Simulation summary

* InSbTe2, arsenic on the tellurium site (As_Te) (5-fold site) in a sheet, substitution level 1/16: DFT (PBEsol) substitution energy 0.45 eV